DFT results

orthorhombic Ta₅B₂P (Fmmm) by r2SCAN meta-GGA → density of states N(E) averaged over approximately EF ± 0.4 eV 0.197 states/eV per atom
monoclinic KBr₂(010) (C2/m), 7.4 Å film by HSEsol → calculated Eg (direct) 3.184 eV
cubic V (Im-3m) by revTPSS → density of states N(E) averaged over approximately EF ± 0.4 eV 1.633 states/eV per atom
Co₂AsTe₂, nanosheet by mBEEF → work function φ 4.94 eV